Computed values

- AlSb(110) contacted by YAs: r²SCAN interfacial energy per unit area (γ_int) 0.758 J/m2
- Y2BiO2(001) [I4/mmm] grown on TiN(100) [Fm-3m]: r2SCAN+rVV10 interfacial work of separation 1.54 J/m2, minimum distance across the interface d_min 2.46 Å, junction contact potential 1.35 eV
- Sr3SiO(010) [Pnma] grown on GeAsSe(001) [Pnna]: r2SCAN+rVV10 interfacial work of separation 0.718 J/m2, minimum distance across the interface d_min 3.06 Å, interface dipole potential -2.14 eV
- zircon-type ScPO4(100) covered by Tl(0001): r2SCAN+rVV10 (remark: this method failed a lab check: a work of adhesion's change between two substrates) interfacial work of separation 0.390 J/m2, work of adhesion Wad (at most 2γ_metal) 0.391 J/m2, contact angle 99.6 degrees
- YPO4(100) [I41/amd]/CuInO2(01-12) [R-3m] heterostructure: r2SCAN+rVV10 with HSE06 band edges valence band lineup (YPO4 measured from CuInO2) -2.65 eV, conduction band lineup (YPO4 measured from CuInO2) 3.54 eV
- YF3(111) [Pnma] grown on SnO2(100) [P42/mnm]: r2SCAN+rVV10 interfacial work of separation 1.45 J/m2, minimum distance across the interface d_min 2.08 Å, interface dipole potential -0.741 eV
- Pt2B(0001) [P63/mmc] grown on CaS(100) [Fm-3m]: r2SCAN+rVV10 minimum distance across the interface d_min 2.42 Å, interface dipole potential 2.63 eV
- spinel-type MgAl2O4(001) covered by Ni(001): r2SCAN+rVV10 metal–substrate distance 2.15 Å